First-principles data

With r²SCAN+rVV10, we obtain for BeC₂ [P4₂/mnm] a frequency of the lowest Γ-point optical mode (negative values denote imaginary frequencies) of -443.7 cm⁻¹.

Calculations on Cu₂PbTe₃ [Imm2] with r²SCAN yield a frequency of the lowest Γ-point optical mode (negative values denote imaginary frequencies) of 36.75 cm⁻¹.

With r²SCAN, we obtain for NbVW [P3̄m1] (strained +3.6% in shear between [0001] and [11̄00]) a frequency of the lowest Γ-point optical mode (negative values denote imaginary frequencies) of 132.0 cm⁻¹.

Calculations on D03 Fe₃Ga (under an applied pressure of 4 GPa) with HSE yield a frequency of the lowest Γ-point optical mode (negative values denote imaginary frequencies) of 185.3 cm⁻¹.